{"compound": "iron monoboride (FeB)", "system": "film with its surfaces parallel to the (001) planes, ~8 Å thick, outermost Fe replaced by Mn", "method": "DFT-PBEsol", "magnetization M [Bohr magnetons per atom]": 0.89}
{"compound": "gallium orthotantalate (GaTaO₄)", "space_group": "No. 119", "method": "DFT-r2SCAN", "V/N [Å³/atom]": 12.1}
{"compound": "Cd3SeTe2", "space_group": "P3m1", "system": "(11-20) surface, 6.9 Å film", "method": "HSE06@PBE", "calculated min. direct gap [eV]": 2.075}
{"compound": "D019 Ti3Ga", "space_group": "P63/mmc", "system": "(0001) surface, 6.9 Å film", "method": "r²SCAN+SOC", "remark": "doubtful: it includes the strain energy of another functional's geometry", "E_surf [J m⁻²]": 2.13}